Compound  Space group  Method  Result
LaIrPdP2  P4/nmm  r²SCAN  real part ε_1 of the complex permittivity for 633 nm light 1.1; imaginary part of the dielectric function at 633 nm 9.9
La6RhAl2  P-62m  r²SCAN  Al 3p electron count per atom (filled states) 2.0; E_F-referenced center of mass of the occupied Al 3p partial DOS -1.17 eV
BaMgCo2F8  P-1  r²SCAN+U shifted to the HSE06 gap  direct optical absorption onset E_onset at 1 μm⁻¹ 4.97 eV; computed absorption onset relative to the band gap 0.11 eV; direct optical absorption onset E_onset at 10 μm⁻¹ 7.71 eV; direct absorption coefficient at 589 nm 0.00 per μm; photovoltaic efficiency limit of a 0.5 μm film from direct optical transitions 0.0 %
CuAuBr4  C2/c  r²SCAN+rVV10 shifted to the HSE06 gap  refractive index for 589 nm light polarised at an angle of 24° to the a-axis 0.94; index of refraction along b at a wavelength of 589 nm 1.87; n(589 nm) at 44° from c 2.13
Y9Al5S21  R3  r²SCAN  hole effective mass in the ab plane 1.1 m_0; c-axis hole effective mass 2.1 m_0
V4O3F9  P1  HSE  computed energy gap 2.1 eV
Rb2LiInAs2  Ibam  r²SCAN+rVV10  minimum In–As interatomic distance 2.71 Å; minimum Li–As interatomic distance 2.79 Å; minimum Rb–As interatomic distance 3.48 Å
Pd3Ag4Au2  C2/m  r²SCAN  real part ε_1 of the complex permittivity for 633 nm light -7.3; imaginary part of the dielectric function at 633 nm 15